formula  system  functional  remark  harmonic frequency ω [cm^-1]
OH-terminated α-cristobalite SiO2(101) with 4.9 single Si-OH groups per nm²  band of the bend of OH bonded to Al (mixed with the motion of the slab's own bonds; the lower in wavenumber of 2 such; one mode per cell) at the reacting site before the step Al-O-H* + HfCl4 → Al-O-HfCl3* + HCl (earlier: AlMe3 monomer binds at O-H and loses Me as CH4, then H2O replaces the grafted group's Me with OH, releasing CH4 (twice)), cell area 1.6 nm²  rev-vdW-DF2  such values missed their lab check in r2SCAN+rVV10; less sure, as it couples to atoms that were held  686